Computed values

formula & symmetry & method & result \\
\hline
Li2TlGaSe4 & I-4, #82 & r2SCAN+rVV10 shifted to the HSE06 gap & refractive index at long wavelengths 2.51; electronic permittivity 6.32; refractive index at 589 nm 2.88; birefringence at long wavelengths 0.009; birefringence at 589 nm 0.023; onset of direct absorption at 1 per μm 2.24 eV \\
YPdIn6 & P4/mmm, #123 & r²SCAN & electrons per atom (filled shells, Y 4d) 1.9; band centre from the Fermi level (filled shells, Y 4d) -2.12 eV; electrons per atom (filled shells, Pd 4d) 9.3; band centre from the Fermi level (filled shells, Pd 4d) -3.83 eV; electrons per atom (filled shells, In 5s) 1.0; band centre from the Fermi level (filled shells, In 5s) -6.26 eV \\